- cubic GaMnFe2 (space group Fm-3m): LAK volume 14.2 Å³ per atom
- orthorhombic SnGaKSe4 (space group I222): r2SCAN+D4 volume 31.0 Å³ per atom